First-principles data

Calculations on La4GeSb2Se [P2/m] with r2SCAN+rVV10 yield a nearest-neighbour La–Ge distance of 3.09 angstrom, a nearest-neighbour La–Se distance of 3.14 angstrom and a nearest-neighbour La–Sb distance of 3.21 angstrom.
Calculations on C12H12ErNaO12 [C2221] with r2SCAN+rVV10 yield an occupation n_2p per O atom of 4.8 and an occupied O 2p band centre relative to the VBM of -3.48 eV.
Calculations on Cu2CdSnTe2Se2 [Fmm2] with r2SCAN+rVV10 yield an elastic stiffness C44 of 28.6 GPa, an elastic stiffness C55 of 26.6 GPa and an elastic stiffness C66 of 12.2 GPa.
With r²SCAN, we obtain for TlSr2OsO6 [P1] an energy above the convex hull of 66 meV/atom, a crystal binding energy relative to isolated atoms of 5.00 eV per atom, a D_calc of 7.22 g/cm3 and a SOC-corrected formation energy of -1.900 eV per atom.